First-principles data

SiSn (Pmna), (100) surface, 8.3 Å film, hydrogen-capped by HSE06 => theoretical smallest direct gap 1.308 eV
rhombohedral PdAuIn (112̄0) surface (R3̄m, no. 166), 8.8 Å film by SevenNet-0 (machine-learned potential) => surface energy 0.69 J/m2
rhombohedral CaZrO₃ (R3̄, no. 148) by HSE06 => lattice constant a 5.567 Å, lattice constant c 15.24 Å, density 4.367 g/cm³, mean distance to the nearest neighbour 2.099 Å, shortest distance between two atoms 2.044 Å [expt.: CaZrO3 (perovskite type, Pnma): density = 4.621 g/cm³ (X-ray cell volume)]
cubic LaYAgZn (F4̄3m, no. 216) by r2SCAN => lattice constant a 7.408 Å
orthorhombic ordered Mg₀.₂Hg₀.₈Se (F222, no. 22), As_Se (site 1 of 3), 1 in 15 by r2SCAN => lattice constant a 6.121 Å, lattice constant b 6.155 Å, lattice constant c 30.61 Å, mean distance from the doped site to its 4 nearest neighbours 2.563 Å, change in volume per atom -0.405 %
monoclinic CoTiRhSe₄ (010) surface (Cm, no. 8), 5.2 Å film by r2SCAN => magnetic moment 0.38 μB/atom
FePtPdNi (I-4m2) by PBEsol => volume 13.0 Å³/atom
orthorhombic Ag₃AsS₄ (100) surface (Pmn2₁, no. 31), 15.5 Å film by r2SCAN+D3(BJ)-ATM => surface energy 0.44 J/m2
tetragonal MgCdZnHgS₄ (I4̄, no. 82) by r2SCAN0 => energy of mixing from MgCdHg2S4 and MgCdZn2S4 in the I-42m structure -4.056 meV/atom
orthorhombic ScZnCrO₄ (Imma, no. 74), neutral Sc_Zn, 28-atom cell by PBE0 => theoretical widest gap near the Fermi level 3.869 eV, theoretical gap between filled and empty levels 0.000 eV
orthorhombic ordered Mg₀.₅Cd₀.₅Te (Pmc2₁, no. 26) by HSE12s => theoretical smallest direct gap 2.420 eV
Ga5Al2As4Sb3 (Cm), S substituting for As (site 4 of 4), 1 in 12 by r2SCAN+D3(BJ)-ATM (remark: doubtful) => substitution energy 0.14 eV
B2 ScZn (110) surface (Pm3̄m, no. 221), 11.7 Å film by HSE06 => theoretical band gap 0.00 eV
CaMnGe2O7 (C2), neutral Mn-on-Ge antisite, 33-atom cell, from the pure elements by r2SCAN+rVV10 => formation energy 0.32 eV
orthorhombic ScCuB (100) surface (Cmcm, no. 63), 6.8 Å film by r2SCAN => density of states within about 0.2 eV of the Fermi level 0.635 states/eV per atom
hexagonal BaCo₂Ga₉ (P6/mmm, no. 191), neutral Hᵢ, 24-atom cell, from the pure elements by HSE06 (remark: doubtful: it includes the strain energy of another functional's geometry) => formation energy 0.40 eV
trigonal Ag₂TeI₆ (P3̄1m, no. 162) by HSE06+D3 => volume 37.6 Å³/atom
Ba2Nb2O7 (Cmc21), Zr substituting for Nb (6-fold site), 1 in 8 by PBEsol (remark: doubtful: it relaxed to a cell whose proportions differ from the given one's by over 8%) => net spin moment of the cell 1 μB, largest spin moment on one atom 0.310 μB
hexagonal Pt₅Al (P6̄2m, no. 189) by HSE06 (remark: doubtful: it includes the strain energy of another functional's geometry) => formation energy -0.47 eV/atom
rhombohedral B₄PAs₂Sb (112̄0) surface (R3m, no. 160), 8.5 Å film by HSE06 (remark: doubtful: it includes the strain energy of another functional's geometry) => surface energy 1.42 J/m2
orthorhombic ScIrAl₂ (001) surface (Cmcm, no. 63), 3.5 Å film by PBEsol => work function 3.62 eV
orthorhombic TiIr₂ (100) surface (Cmmm, no. 65), 5.8 Å film by LDA (remark: doubtful: it includes the strain energy of another functional's geometry) => surface energy 3.78 J/m2
cubic TaNb₃Co₈Al₄ (Pm3̄m, no. 221) by MACE-MPA-0 (machine-learned potential) => bulk modulus 217 GPa
YCu4Ga2 (I4/mmm) by PBEsol => volume 14.4 Å³/atom